{"compound": "Co4Zn3Sn", "space_group": "I4/mmm", "method": "SevenNet-0 (machine-learned potential)", "single-crystal elastic constant C44 [GPa]": 82.45, "VRH Poisson's ratio": 0.369, "polycrystalline longitudinal sound velocity [km/s]": 5.001, "transverse acoustic velocity v_T in polycrystalline form [km/s]": 2.280, "Debye temperature from elastic wave velocities [K]": 326.7}
{"compound": "LaFe2Ga", "space_group": "P63/mmc", "method": "DFT (r2SCAN)", "single-crystal elastic constant C44 [GPa]": 24.80, "VRH Poisson's ratio": 0.282, "polycrystalline longitudinal sound velocity [km/s]": 4.321, "transverse acoustic velocity v_T in polycrystalline form [km/s]": 2.380, "Debye temperature from elastic wave velocities [K]": 291.7}